Computed values

## hydroxyl-terminated α-Al₂O₃(0001) (15.3 μ-OH/nm²), band of the skeletal bend at Al bonded to six O (mixed with the Hf-O stretch of O bonded to two Al and Hf; Al-O stretch of O bonded to two Al and Hf; one mode per cell) at the reacting site before the step O-H* + O-HfCl3* → (O)2HfCl2* + HCl (earlier: HfCl4 binds at O-H and loses Cl as HCl), slab model with a cell area of 1.4 nm²
rev-vdW-DF2 results
remark: not checked against measurements
IR band intensity per simulation cell (electric field along the surface normal): 95 km/mol